First-principles data

r2SCAN+rVV10 run on Hf0.5Zr0.5O2:La (Pca2₁, 12.5% cation-site substitution, 3.12% of O sites vacant for charge balance), polar-phase (111) in-plane lattice, ε∥ = +2%, this phase in its lowest-energy epitaxial orientation, single quasirandom Hf14Zr14La4O62 supercell (remark: the best-oriented polar phase is strongly distorted) finished: mean atomic charge of La from Bader analysis = 2.16 e, mean atomic charge of Hf from Bader analysis = 2.73 e, mean atomic charge of Zr from Bader analysis = 2.67 e, mean atomic charge of O from Bader analysis = -1.36 e
r2SCAN+rVV10 run on tetragonal (P42/nmc) phase of Hf0.25Zr0.75O2 doped with La on 6.25% of cation sites, with 1.56% of the O sites vacant for charge compensation, 0 GPa, Zr23Hf7La2O63 quasirandom supercell, single configuration finished: mean atomic charge of La from Bader analysis = 2.15 e, mean atomic charge of Zr from Bader analysis = 2.69 e, mean atomic charge of Hf from Bader analysis = 2.73 e, mean atomic charge of O from Bader analysis = -1.35 e